crystal; space group; functional; density [g/cm³]; mean distance to the nearest neighbour [Å]; lattice constant a [Å]; lattice constant c [Å]; mean distance from the S site to its 4 nearest neighbours [Å]
rhombohedral ordered InGa0.5Al0.5S3; R3, #146; GGA-PBE; 4.232; 2.441; 6.408; 17.17; 2.568